Simulation summary

a-In–Ga–Zn–O with cation ratio In:Ga:Zn = 1:2:1, Zn atom (neighbours O at 1.91, 1.92, 2.04 and 2.39 Å; nearest metal Zn at 2.97 Å; 2.15 Å from the defect) at an O vacancy (charge +2; the missing O was bonded to 1 In, 1 Ga and 1 Zn; nearest metals Zn at 2.1 Å, Ga at 2.7 Å, In at 2.9 Å, Zn at 3.4 Å and Ga at 3.5 Å)
functional: LAK ΔSCF on r2SCAN geometries
remark: not checked against measurements; a learned potential made the glass; includes a lasting rearrangement of the glass; without the cell's charged background, about 0.2 eV higher per unit of positive charge
ΔE$_B$(Zn 2p) with respect to the pristine-film Zn average: 0.72 eV